B4P2Br4 in P21/c / r2SCAN+rVV10 / mean Bader atomic volume of boron 7.5 Å^3 / mean Bader atomic volume of phosphorus 26.4 Å^3 / mean Bader atomic volume of bromine 39.5 Å^3
CaMgRh in P-62m / r2SCAN / Im ε_inter at ħω = 0.5 eV 64 / Im ε_inter at ħω = 0.75 eV 55 / Im ε_inter at ħω = 1 eV 36 / Im ε_inter at ħω = 1.25 eV 37 / Im ε_inter at ħω = 1.5 eV 27 / Im ε_inter at ħω = 2 eV 14
AuMg4 in I4/m, #87 / r2SCAN / ρλ figure of merit along the worst transport axis 12.7 ×10⁻¹⁶ Ω m²
C4H4N4O2 in P21/c / r2SCAN+rVV10 / number of electrons in occupied 2p states per C atom 2.5 / VBM-referenced center of mass of the occupied C 2p partial DOS -5.71 eV / number of electrons in occupied 1s states per H atom 0.6 / VBM-referenced center of mass of the occupied H 1s partial DOS -6.61 eV / number of electrons in occupied 2p states per O atom 4.4 / VBM-referenced center of mass of the occupied O 2p partial DOS -3.28 eV
nickel carbide (Ni3C) in P6_322, #182 / r2SCAN / C_abs/V of a small sphere in water (400–700 nm) 17 μm²/μm³ / C_abs/V of a small sphere in water (700–1350 nm) 6.5 μm²/μm³
AgAuBa6Pt2 in R3, #146 / r2SCAN / number of electrons in occupied 5d states per Au atom 9.9 / barycentre of the filled part of the Au 5d band referenced to the Fermi energy -4.68 eV
Ca3Pd2Sb4 in C2/m, #12 / r2SCAN+rVV10 / ρλ figure of merit along the worst transport axis 54.8 ×10⁻¹⁶ Ω m²
Ni6ZnAl5 in Cmmm / r2SCAN / unscreened free-carrier plasma energy ħω_p 6.81 eV / minimum unscreened plasma energy over polarizations 6.62 eV / lowest plasmon energy 18.06 eV / plasmonic quality factor −ε1/ε2 at 633 nm 0.21 / fraction of incident sunlight absorbed by an opaque specimen 37 % / light transmittance τv of a 10 nm layer 47 %
As3Ba in C2/m, #12 / r2SCAN+rVV10 / E_f -0.80 eV/atom
B2DyFe2 in I4/mmm, #139 / r2SCAN (remark: metallic, and in good metals electrons carry most of the heat) / ratio of bulk to shear moduli (K/G) 1.66 / longitudinal acoustic velocity 5.58 km/s / shear sound velocity 3.23 km/s / mean sound speed 3.58 km/s / Debye temperature 469 K / minimum lattice thermal conductivity 1.3 W/(m K)
KIBr4 in I4/mcm / r2SCAN+rVV10 shifted to the HSE06 gap / refractive index at 589 nm (E ⊥ c) 2.49 / index of refraction along c at a wavelength of 589 nm 3.18
CaO6Rb2Se2 in R-3m, #166 / r2SCAN+rVV10 / energy separation between the two highest valence bands 0.58 eV
SbY3 in P4_2/n, #86 / r2SCAN+rVV10 / DOS at EF with SOC 0.75 per eV per atom
Co8Hf3In in P3m1, #156 / r2SCAN / calculated band gap with SOC 0.00 eV
KN2 in C2/m / HSE06 / calculated VBM–CBM gap 0.72 eV
B4MnZr in Pbam, #55 / r2SCAN / G 205 GPa / tensile modulus 474 GPa / Poisson's ratio (μ) 0.15 / calculated density 5.86 g/cc / modulus of hydrostatic compression 227 GPa / universal anisotropy index A^U 0.10
Ni2Y3Zn4 in C2/m, #12 / r2SCAN / Im ε_inter at ħω = 0.5 eV 82 / Im ε_inter at ħω = 0.75 eV 57 / Im ε_inter at ħω = 1 eV 35 / Im ε_inter at ħω = 1.25 eV 22 / Im ε_inter at ħω = 1.5 eV 18 / Im ε_inter at ħω = 2 eV 13
B9Rb4S9 in P-1, #2 / HSE06 / calculated VBM–CBM gap 4.06 eV
Ga2In3Sn2 in C2/m, #12 / r2SCAN / C_abs/V of a small sphere in water (400–700 nm) 5.3 μm²/μm³ / C_abs/V of a small sphere in water (700–1350 nm) 1.6 μm²/μm³
GaHf2V3 in R-3m, #166 / r2SCAN / bulk modulus B 115 GPa
Mg2Pd3Pt3 in Pmmm, #47 / r2SCAN / ρλ figure of merit along the worst transport axis 7.86 ×10⁻¹⁶ Ω m²
Mg4IrZn2 in R-3m / r2SCAN / ρλ figure of merit along the worst transport axis 32.9 ×10⁻¹⁶ Ω m²
Ag6Sb2Sr in P4/mmm, #123 / r2SCAN / plasma frequency ωp 5.07 eV / rms electron group velocity at EF 8.90 ×10⁵ m/s / product of resistivity and mean free path 18.1 ×10⁻¹⁶ Ω m² / ωp,min 4.59 eV / maximum plasma frequency 5.93 eV / ρλ product along the best axis 14.8 ×10⁻¹⁶ Ω m²
Y2PdAg in P21/m / r2SCAN / N(EF) 0.54 per eV per atom